r2SCAN run on Th at the fcc Ir Σ9 (114)[1-10] symmetric tilt GB, on an Ir site at a distance of 2.9 Å from the grain boundary plane, 1 solute atom per 1.25 nm² of boundary (remark: this method missed its lab check) finished: impurity segregation energy with respect to the substitutional position in bulk Ir (negative = attractive) = -1.99 eV
ωB97M-V//r2SCAN+rVV10 run on clean AlN (10-10), reaction AlCH3(g) → AlCH3* (adsorption of a growth species), cell cross-section 1.23 nm² parallel to the surface (remark: not checked against measurements) finished: E_ad (< 0 for a bound adsorbate) = -2.67 eV
r2SCAN run on Σ55 (756)[11-2] symmetric tilt grain boundary in fcc Al (remark: not checked against measurements) finished: work of separation = 1.46 J/m2
r2SCAN+rVV10 run on Ba-doped, O-deficient tetragonal ZrO2 (P42/nmc) with Ba on 3.12% of cation sites and compensating vacancies on 1.56% of O sites, in-plane lattice fixed to the polar phase's (111) plane at -2% biaxial strain, most stable orientation of this phase, one Zr31BaO63 special quasirandom structure (remark: this method missed its lab check; the tetragonal cell is distorted, and is tetragonal only on average) finished: mean strain-clamped static permittivity, electronic plus ionic = 37.4, static relative permittivity perpendicular to the film plane, strain held fixed, 4-fold axis inclined about 55° to the normal = 40.0, smallest principal value of ε_r^S (static) = 20.4, intermediate principal static dielectric constant (strain-clamped) = 42.6, largest principal low-frequency dielectric constant, clamped (fixed strain) = 49.2
r2SCAN+rVV10 run on a-HfO2 (6.7 OH/nm²), reaction O-H* + MoF6 → O-MoF5* + HF (with that O pulled off the surface), cell footprint 1.19 nm² (remark: one patch of a glass that a learned potential made; other bonds change too) finished: Bader net atomic charge of the reacting Mo at the saddle point = 3.07 e, Bader net atomic charge of the reacting F at the saddle point = -0.78 e
harmonic transition-state theory on r2SCAN+rVV10//rev-vdW-DF2 run on the reaction Mo((CH3)3CN)2(N(CH3)2)2* → Mo(CH3C(CH2)(CH3)N)((CH3)3CN)(N(CH3)2)2* + H* on Si-terminated hexagonal MoSi2(10-11) (remark: the same calculation in rev-vdW-DF2 missed its lab check on barriers; a lower path, on which other bonds change too, may exist) finished: base-10 logarithm of the forward reaction rate constant in s⁻¹ at 200 °C = -1.7, base-10 logarithm of the forward reaction rate constant in s⁻¹ at 300 °C = 0.8, base-10 logarithm of the forward reaction rate constant in s⁻¹ at 400 °C = 2.6, log10 of the backward rate constant in site⁻¹ s⁻¹ at 300 °C and unit coverages = -6.4, log10 of the reactive sticking coefficient at 300 °C = -0.2
r2SCAN on r2SCAN+rVV10 geometries run on Mo(110) with half a monolayer of O adsorbed at three-fold hollows in a (2×1) pattern, N atom (in C2H6N; bonded to 2 C, and to 2 Mo of the surface) of reacted HfCp(NMe2)3 (split into C9H17HfN2 (on Mo and O) and C2H6N (on Mo)), coverage = 0.89/nm2 (remark: other products may be lower) finished: ground-state Bader charge of N = -1.19 e, atoms-in-molecules (AIM) charge on N with the core vacancy present and its charge counted = -1.18 e, number of electrons gained by the adsorbate on core-hole formation from Bader analysis, which overestimates the charge transfer = 0.62
PBEsol ΔSCF on HSE06 geometries run on atomistic model 3 of SiO2 on the basal planes of 4H-SiC, O atom (bonded to 2 Si at 1.57 to 1.58 Å with an angle of 156°; 3.8 Å from the defect's centre; 2.8 Å into the amorphous SiO2 from the interface at the Si face (0001) of 4H-SiC) at a Si dangling bond (backed by three C) with added F (charge 0; 0.1 Å into the amorphous SiO2 from the interface at the Si face (0001) of 4H-SiC) in a stack (remark: atoms' shifts narrowly missed their lab check; one small model of the interface) finished: O 1s binding energy shift with respect to the same atom without the defect = -0.04 eV, initial-state contribution to the O 1s core-level shift relative to the same atom without the defect = -0.06 eV, final-state (screening) contribution to the O 1s binding energy shift relative to the same atom in the defect-free structure = 0.02 eV
r2SCAN run on wurtzite ZnO (P63mc), Ga on Zn's site next to N on O's site, charge 0 finished: mean Bader charge per atom for 3 O atoms lying 2.4 Å from the defect center = -1.29 e, mean Bader charge per atom for 3 Zn atoms lying 2.4 Å from the defect center = 1.22 e, Zn Bader charge (one atom, 3.0 Å from the defect center) = 1.28 e, O Bader charge (one atom, 3.1 Å from the defect center) = -1.27 e, mean Bader charge per atom for 4 Zn atoms lying 3.4 Å from the defect center = 1.27 e, mean Bader charge per atom for 2 O atoms lying 3.4 Å from the defect center = -1.27 e
HSE06 on r2SCAN geometries run on amorphous In-Ga-Zn-O (In:Ga:Zn = 2:2:1), Ga atom (bonded to 5 O at 1.82 to 2.08 Å), no defects, quench #7 (remark: such values missed their lab check; a learned potential made the glass) finished: ⁷¹Ga quadrupole coupling constant (C_Q) = -14.0 MHz
r2SCAN run on amorphous InGaZnO4 quenched at 3 K/ps, O atom (bonded to 1 In, 1 Ga and 2 Zn; to 1 Ga and 2 Zn without the defect; 3.85 Å from the defect) at an O vacancy (charge +2; the missing O was bonded to 3 Ga; nearest metals Ga at 1.7 Å, Ga at 2.1 Å, Ga at 2.7 Å, Ga at 2.7 Å and In at 3.3 Å) (remark: such values missed their lab check; a learned potential made the glass; includes a lasting rearrangement of the glass) finished: electric quadrupole coupling constant C_Q of the O-17 nucleus = 2.74 MHz, η (EFG) = 0.33
rev-vdW-DF2 run on CH3CO on Ni-terminated δ-Ni2Si(100), indexed with b < a < c finished: nearest surface Ni distance from adsorbate C = 1.88 angstrom, nearest surface Ni distance from adsorbate O = 1.97 angstrom, C-H bond length of the adsorbed species = 1.10 angstrom, intra-adsorbate C–C bond length = 1.51 angstrom, C-O bond length of the adsorbed species = 1.25 angstrom
HSE06-D3(BJ)//r2SCAN+rVV10 run on a-SiO2 (4.1 OH/nm²), reaction O-H* + MoCl5 → O-MoCl4* + HCl at a full inhibitor layer of ethanol (bound by EtOH + OH* → C2H5O* + H2O; 3.4 per nm²), less one molecule per cell,, cell footprint 1.45 nm² (remark: not checked against measurements; one patch of a glass that a learned potential made; the slab has a lower form) finished: reaction energy from the separated reactants to the separated products = -0.61 eV
r2SCAN+rVV10 on rescaled rev-vdW-DF2 geometries run on Si_Al defect in the topmost plane of the Al-terminated (100) surface of RuAl (remark: the same calculation in rev-vdW-DF2 missed its lab check on pure metals) finished: E_f(Si_Al) with respect to solid Si and Al = 0.08 eV, ΔE_seg (this site minus the equivalent site at 5.8 Å depth) = 0.50 eV
RPBE run on AsH3 on a distorted clean cubic TaN(100) surface, coverage 0.65 per nm², reacted: split into AsH2 (on Ta) and H (on Ta), 1 As-H bond opened (remark: the same calculation in r2SCAN+rVV10 missed its lab check; the thin slab distorts; the surface is metastable, as it has a lower form; other products may be lower) finished: ΔE_ads, reactive, from the gas phase (exothermic < 0) = -1.35 eV
r2SCAN + T-matrix and Boltzmann transport run on zinc-blende Ge0.5Si0.5, Be substitutional on Si, ordered model, q = -2, n_def = 1×10²⁰ cm⁻³, without phonon-carrier scattering (remark: this method missed its lab check on dopants that give free carriers; the change in the bonds probably reaches beyond the atoms calculated; the real, disordered material conducts heat much less well) finished: k_L (T = 200 K) = 139 W/(m·K), k_L (T = 400 K) = 75.8 W/(m·K), k_L (T = 600 K) = 52.0 W/(m·K)
DD-RSH-CAM run on 2H-molybdenum(IV) sulfide (P63/mmc), Cl substitutional on S (remark: this method missed its lab check) finished: charge-state transition level (0/+) referenced to the VBM = 0.82 eV, charge-state transition level (0/+) under the CBM = 0.65 eV
r2SCAN + T-matrix and Boltzmann transport run on magnesium monoxide, Se substitutional on O, uncharged defects, concentration 1×10^20 cm^-3 (remark: this method missed its lab check) finished: drop in κ_lat at room temperature = 31 %, added lattice thermal resistivity Δ(1/κ_L) at room temperature = 8.3 m K/kW
transition-state theory on rev-vdW-DF2//r2SCAN+rVV10 run on amorphous Si3N4 film surface with NH2 and NH site densities of 4.3 and 4.3 nm⁻², respectively, tricarbonyl(trimethylenemethane)ruthenium adsorbed on a full inhibitor layer of hexafluoroacetylacetone (enol) (bound by Hhfac + NH2* → C5HO2F6* + NH3; 1.7 per nm²), less one molecule per cell,, lateral cell area 1.16 nm², under 10 Pa of gas (remark: not checked against measurements; one patch of a glass that a learned potential made; the slab has a lower form; with estimated vibrations) finished: log10(θ) at adsorption-desorption equilibrium for the intact molecule, 250 °C, reactions ignored = -8.1
transition-state theory on ωB97M-V//r2SCAN+rVV10 run on clean mixed-dimer GaP(001)-(2×4) surface, reaction AsH3(g) → AsH2* + H* (dissociative adsorption; AsH2 goes to the Ga atom and H to the P atom) at the two atoms of one dimer (bare Ga and bare P), cell cross-section 2.36 nm² parallel to the surface (remark: r2SCAN+rVV10 missed its lab check on barriers) finished: log10 of the reaction rate per free site in s⁻¹ from the gas at 1 Torr and 400 °C = -1.7, log10 of the reaction rate per free site in s⁻¹ from the gas at 1 Torr and 550 °C = -0.8, log10 of the reaction rate per free site in s⁻¹ from the gas at 1 Torr and 700 °C = -0.2, log k (base 10, s⁻¹) referenced to the adsorbed state, T = 400 °C = 4.9, log k (base 10, s⁻¹) referenced to the adsorbed state, T = 550 °C = 6.4, log k (base 10, s⁻¹) referenced to the adsorbed state, T = 700 °C = 7.3
PBEsol (partly with r2SCAN force constants) + T-matrix and Boltzmann transport run on diamond-cubic Ge (Fd-3m), interstitial B, charge +1, no free-carrier scattering (remark: the same calculation in r2SCAN missed its lab check on dopants that give free carriers; from a small supercell, whose images affect the defect strongly; the host's gap nearly or wholly closes in this functional; the force constants are rough) finished: number density of defects degrading the 300 K lattice thermal conductivity by 10% = 1.8e+19 cm^-3, number density of defects degrading the 300 K lattice thermal conductivity by 50% = 5.1e+20 cm^-3
r2SCAN with half a core hole run on amorphous In-Zn oxide (In:Zn = 1:1), O atom (neighbours Zn at 1.90 Å (which has 4 O), Zn at 1.96 Å (4 O), In at 2.18 Å (5 O), In at 2.44 Å (6 O); 1.56 Å from the defect) at an O vacancy (charge +2; the missing O was bonded to 3 In and 2 Zn; nearest metals In at 2.0 Å, In at 2.4 Å, Zn at 2.5 Å, Zn at 2.7 Å and In at 2.7 Å), 1 eV broadening, energy scale calibrated to ZnO's measured peak (remark: such values missed their lab check; a learned potential made the glass) finished: oxygen K-edge XAS onset (0.25 Mb cross-section threshold) = 531.54 eV, O K-edge XAS centroid (528–548 eV) = 538.45 eV, photon energy of the 1st of 2 absorption maxima at the oxygen K edge = 533.2 eV, hν at the 2nd of 2 O K-edge absorption maxima = 537.4 eV
r2SCAN-D4//ωB97X-D3(BJ) run on electron-attachment-induced NH2 loss from gas-phase SnCl(NH2) giving SnCl⁻ (remark: not checked against measurements) finished: 0 K thermochemical limit for the reaction = 1.70 eV
PBE0-D3(BJ)//ωB97X-D3(BJ) run on electron-impact dissociative attachment of Ru(O)H2 gas forming RuH2 and O⁻ (remark: not checked against measurements) finished: 0 K thermochemical limit for the reaction = 3.57 eV
optB86b-vdW run on AbC AcB-stacked antiparallel bilayer SnSe2, -4% in-plane biaxial strain, sites labeled bottom to top, uppercase for anions and lowercase for cations (remark: not checked against measurements) finished: electrostatic potential step Δφ across the slab (vacuum above minus below) = 18.8 mV, rigid-layer shear (C) mode frequency = 15.8 1/cm, rigid-layer breathing mode frequency = 26.3 1/cm, atom-averaged electrostatic potential of the upper layer minus that of the lower layer = 24.1 mV
PBEsol on r2SCAN geometries run on aluminium antimonide (F-43m), shear displacement of 1/6[11-2] across the (111) slip plane, glide set (remark: not checked against measurements) finished: γ_usf with in-plane atomic positions held fixed and relaxation along the plane normal = 1097 mJ/m², generalised stacking fault energy at complete slip, with relaxation restricted to the normal direction = 24.0 mJ/m²
PBEsol on HSE06 geometries run on carbon (Fd-3m), substitutional Cu atom, charge -2, spin 1/2, about Cs symmetry, nucleus: C with 4 C at 1.53 to 1.55 Å, 3.97 Å from the atom with the most spin finished: A_iso(¹³C) = 19.6 MHz, dipolar ¹³C hyperfine coupling constant T (A∥ = a_iso + 2T) = 2.50 MHz, atomic spin population (Voronoi partitioning) = 0.020 electrons
ωB97M(2)//PBE0-D3(BJ) run on gas-phase reaction Pt(MeCp)(CH3)3 → Pt(CH3)2 + cyclo[C(CH3)CHCH(CH3)CHCH] (remark: the same calculation in ωB97M-V missed its lab check on main-group barriers) finished: enthalpy of activation at 298 K for a single step = 194.7 kJ/mol
r2SCAN run on amorphous In-Ga-Zn-O (In:Ga:Zn = 1:1:4), O atom (bonded to 1 In and 3 Zn; 3.92 Å from the defect) at an O vacancy holding two H (charge +2; as one H on metal and a hydroxyl; the missing O was bonded to 1 Ga and 2 Zn; nearest metals Ga at 1.8 Å, Zn at 1.9 Å, Zn at 2.9 Å, Ga at 3.3 Å and Zn at 3.4 Å) (remark: not checked against measurements; a learned potential made the glass; without the cell's charged background, about 0.2 eV higher per unit of positive charge; with the core hole its sign may differ) finished: O 1s binding energy shift in the initial-state approximation, relative to the O mean in the pristine film = 0.46 eV, initial-state O 1s core-level shift (CLS) from the same atom's binding energy in the pristine structure = 0.41 eV
rev-vdW-DF2 run on (CH3)3CNH2* on W(110) finished: ZPE change on adsorption = 0.03 eV, net QTAIM charge on the adsorbate = 0.02 e, Δφ on adsorption at 1.14 nm² per adsorbate = -1.14 eV, highest unscaled harmonic adsorbate frequency ω_max = 3338 1/cm
ωB97M-V/SMD//B3LYP-D4 with no outer waters run on aqueous conversion of [Cu(NH3)(H2O)2]⁺ (distorted T-shaped, singlet) to [Cu(NH3)(H2O)3]⁺ (tetrahedral, singlet), balancing H2O in the liquid state (remark: not checked against measurements) finished: Gibbs energy change under standard-state conditions at 25 °C = 10.7 kJ/mol
one-shot HSE06 on r2SCAN+rVV10 orbitals and geometries run on substrate-free Hf0.5Zr0.5O2 film 6 cation layers thick, cut parallel to the (100) plane of the antipolar Pbca crystal, indices based on a 10.0 × 5.2 × 5.1 Å unit cell, layered Hf/Zr ordering, 4 adsorbed H2O per face, 27 Å² surface cell (remark: not checked against measurements; some molecules are loosely bound and turn easily; sensitive to the arrangement of H; the k-mesh can miss a band edge) finished: E_vac − E_CBM(bulk) averaged over both faces = 2.99 eV